| Formula | Space group | System | Theory | Result |
|---|---|---|---|---|
| GaVO4 (gallium orthovanadate) | I41/amd, no. 141 | - | PET-MAD-S 1.6+D3(BJ) (machine-learned potential) | softest optical mode frequency at q = 0 (negative if unstable) 123.5 cm⁻¹ |
| Ag2MnSeO6 | R3, no. 146 | lattice fixed to that of Ag2MnTeO6 | r²SCAN | maximum local spin moment 2.915 Bohr magnetons; median energy of optical excitations 3.938 eV |